formula  system  theory  remark  d<sub>min</sub>(Ti–Al), adsorbate Ti to surface Al [Å]  shortest Ti-Ti bond length at the adsorbate/surface interface [Å]  d<sub>min</sub>(Cl–Al), adsorbate Cl to surface Al [Å]  Ti–Cl bond distance in the adsorbate [Å]
TiCl on Al(CH<sub>3</sub>)-covered, Al-terminated Al<sub>3</sub>Ti(110) (Al(CH<sub>3</sub>) coverage 5.7 nm⁻²)  1.4 nm² cell  rev-vdW-DF2  the layer has a lower arrangement that the search missed; the search may have missed a lower arrangement of the layer  2.71  2.73  2.43  2.42